First-principles data

| compound | symmetry | case | theory | remark | result | experiment |
|---|---|---|---|---|---|---|
| Ni4Al | Imma, orthorhombic | - | r²SCAN | - | mean atomic volume 11.0 A^3/atom | - |
| Ru7Ni3 | P-6m2, hexagonal | Pt atom occupying a Ru lattice site (site 4 of 4), 4.76% Pt | GGA-PBEsol | - | lattice parameter a 2.665 Å; c lattice constant 20.60 Å; avg. dopant–NN distance (12 neighbors) 2.672 Å; ΔV/V (per-atom volumes) 0.482 % | - |
| YSn3 | - | (111) thin film, about 11 Å thick | GGA-PBEsol | - | lattice parameter a 6.563 Å; avg. NN distance rNN 3.138 Å; out-of-plane distance between the outermost atoms 8.194 Å | - |
| (110) NpCl4 surface | I4_1/amd, tetragonal | 17.4 Å film | r²SCAN | doubtful: the cell isn't fully relaxed | net spin moment 0.60 μB/atom | - |
| (101) Al8Si surface | I4/mmm, tetragonal | 3.6 Å film | HSE06 | - | work function 4.51 eV | - |
| In4Bi3SbO8 | R-3m, rhombohedral | - | HSE06 | doubtful: it includes the strain energy of another functional's geometry | ΔE_mix vs. R-3m InBiO2 and R-3m InSbO2 -4.066 meV per atom | - |
| NbC | Amm2, orthorhombic | - | HSE06 | - | calculated band gap Eg 0.00 eV | NbC (NaCl type, Fm-3m): band gap = 0 eV (a metal, no gap) |
| Ca2AuGa | P4/mmm, tetragonal | - | GGA-PBEsol | - | incompressibility 48 GPa | - |